crystal & system & method & remark & result \\
\hline
Ga-doped polar orthorhombic ZrO2 (Pca2₁) with Ga on 6.25% of cation sites and charge-compensating vacancies on 1.56% of O sites & -2% biaxial strain relative to the polar phase's (001) plane, lowest-energy orientation for this phase, one Zr30Ga2O63 SQS cell & HSE06 on r2SCAN+rVV10 geometries & not checked against measurements & theoretical energy band gap (counting any defect levels) 5.13 eV \\
single sheet of AlSe in the GaSe structure type on a polar single sheet of Ga2Se3 in the α-In2Se3 structure type & 1×1/1×1 commensurate cells, polar layer strained to fit, polarization directed away from AlSe (GaSe type), which sits on the polar layer's sixfold face & r2SCAN+rVV10 & not checked against measurements & theoretical energy band gap 1.18 eV \\
tetragonal (P42/nmc) ZrO2 with Ta on 6.25% of the cation sites and N on 3.12% of the anion sites & stress-free, one quasi-random Zr30Ta2O62N2 cell & HSE06 on r2SCAN+rVV10 geometries & not checked against measurements & theoretical energy band gap (counting any defect levels) 5.13 eV \\
rock-salt GaN co-doped with 8.33 at.% Ca and 8.33 at.% Sn (cation basis) & cell and ions relaxed to zero stress, single Ga40Ca4Sn4N48 SQS cell & HSE06 on r2SCAN+rVV10 geometries & this method missed its lab check & theoretical energy band gap (counting any defect levels) 2.45 eV \\
zinc blende ZnO with Co on 4.17% of the cation sites & stress-free, one quasi-random Zn46Co2O48 cell & r2SCAN+rVV10 & the same calculation in HSE06 missed its lab check; a structure has almost no gap, so the k-mesh may be too coarse & theoretical energy band gap (counting any defect levels) 0.02 eV \\
stack of two α-In2Se3-type Al2Te3 quintuple layers in the AbBcA BaCcB configuration with their tetrahedrally coordinated sides at the outer surfaces & anion positions in capital letters, lowest atomic plane first & HSE06 on r2SCAN+rVV10 geometries & not checked against measurements & theoretical energy band gap 1.35 eV \\
Ca-doped polar orthorhombic HfO2 (Pca2₁) with Ca on 6.25% of cation sites and charge-compensating vacancies on 3.12% of O sites & (001) thin film under -2% biaxial strain, one quasirandom Hf30Ca2O62 supercell & PBEsol & not checked against measurements & theoretical energy band gap (counting any defect levels) 3.62 eV \\
P21/c HfO2 co-doped with 12.5% Gd on the cation sublattice and 6.25% F on the anion sublattice & cell and ions relaxed to zero stress, single Hf28Gd4O60F4 SQS cell & HSE06 & not checked against measurements; 4f levels left out & theoretical energy band gap (counting any defect levels) 5.86 eV \\
Zn-doped polar orthorhombic Hf0.5Zr0.5O2 (Pca2₁) with Zn on 3.12% of cation sites and charge-compensating vacancies on 1.56% of O sites & +2% biaxially strained (001) film, disorder represented by a single Zr16Hf15ZnO63 SQS, concerted polarization flip along the tetragonal pathway & HSE06 on r2SCAN+rVV10 geometries & the band's highest image may be no saddle; the tetragonal structure is no minimum here, so the path may pass by others & theoretical energy band gap (at the transition state) 5.51 eV \\
anatase-structured TiO2–HfO2 ordered as a (100) superlattice & 2 and 1 cation planes in turn, stress-free, space group Imma & DD-PBE0 on r2SCAN+rVV10 geometries & not checked against measurements; functionals give different space groups & theoretical energy band gap 3.94 eV \\
Ga-doped polar orthorhombic Hf0.75Zr0.25O2 (Pca2₁) with Ga on 12.5% of cation sites and charge-compensating vacancies on 3.12% of O sites & stress-free, one SQS (Hf21Zr7Ga4O62), homogeneous switching, polar layers become spacers and spacers become polar & HSE06 on r2SCAN+rVV10 geometries & - & theoretical energy band gap (at the transition state) 4.73 eV \\
monolayer CdCl2 on monolayer ZrSe2 (parallel, AbC BcA stacking) & atomic planes listed from the bottom, A/B/C for anions, layers strained to share one in-plane unit cell & HSE06 on r2SCAN+rVV10 geometries & not checked against measurements & theoretical energy band gap 1.22 eV \\
non-polar orthorhombic (Pbcn) HfO2 with N on 1.56% of the anion sites and F on 1.56% of the anion sites & Hf32O62NF cell at its equilibrium lattice parameters & r2SCAN & not checked against measurements & theoretical energy band gap (counting any defect levels) 4.47 eV \\
P42/nmc tetragonal HfO2 containing 3.12% lanthanum and 3.12% vanadium on the metal sites & cell and ions relaxed to zero stress, single Hf30LaVO64 SQS cell & HSE06 & not checked against measurements; the tetragonal cell is distorted, and is tetragonal only on average & theoretical energy band gap (counting any defect levels) 4.04 eV \\
a bilayer of GaSe-type GaInS2 (S-Ga-In-S from the bottom) on PtSe2 in AbC BccB stacking & sites lettered from the bottom, anions in capitals, strained to a common lattice & optB86b-vdW & not checked against measurements & theoretical energy band gap 1.28 eV \\
wurtzite ZnO with Li on 8.33% of the cation sites and compensating vacancies on 4.17% of the O sites & stress-free, one quasi-random Zn44Li4O46 cell, lowest unconstrained path found for polarization reversal in 48 formula units & HSE06 on r2SCAN+rVV10 geometries & - & theoretical energy band gap (at the transition state) 2.50 eV \\